First-principles data

With perturbation theory (r2SCAN), we obtain for Ag₂ZnSiS₄ [#7] (temperature: 300, bands: hse06, carriers: holes, doping: 19) an electronic permittivity, as AMSET was given it of 5.8. Calculations on Ba₂Pd₃Pt [#166] with r2SCAN yield a volume of 21 Å³/atom. Calculations on Cs₂AuBi [#63] (temperature: 600, doping: 19) with r2SCAN yield a conductivity mass with 10¹⁹ electrons per cm³ at 600 K of 0.70 mₑ, a complexity factor with 10¹⁹ electrons per cm³ at 600 K of 2.3, a peak power factor with electrons at 600 K for 10 fs along the best axis of 45.8 μW/(cm K²), a conductivity mass with 10¹⁹ holes per cm³ at 600 K of 2.81 mₑ, a complexity factor with 10¹⁹ holes per cm³ at 600 K of 0.90 and a peak power factor with holes at 600 K for 10 fs along the best axis of 48.6 μW/(cm K²). With r2SCAN, we obtain for KThNbO5 [P4/nmm] a highest vibration at Γ, without the longitudinal shift of 841 cm⁻¹, a strongest Raman line between 120 and 400 cm⁻¹ of 214 cm⁻¹, a scattering efficiency of the strongest Raman line between 120 and 400 cm⁻¹ of 54.2 10⁻⁹ per cm and steradian, a scattering efficiency of all the Raman lines between 120 and 400 cm⁻¹, longitudinal ones aside of 124.5 10⁻⁹ per cm and steradian and a share of the strongest Raman line between 120 and 400 cm⁻¹ in the spectrum's area of 11 %. With evGW0, we obtain for rock-salt CaO [Fm-3m] a computed band gap of 6.8 eV. In the lab, it shows a band gap of 7.0 eV. With r2SCAN+rVV10, we obtain for Ti₃Te₄ [#176] a net moment of 0.1 μB/atom. With r2SCAN, we obtain for Ca₉P [#164] a net moment of 0.1 μB/atom. With r2SCAN, we obtain for LuInS₂ [#166] a density-of-states mass of the electrons of 1.85 mₑ, an electron mass in the lightest direction of 0.68 mₑ, an electron mass in the heaviest direction of 0.95 mₑ, an electrons' distance to the next band at their edge of 0.63 eV, a density-of-states mass of the holes of 0.40 mₑ and a hole mass in the lightest direction of 0.16 mₑ.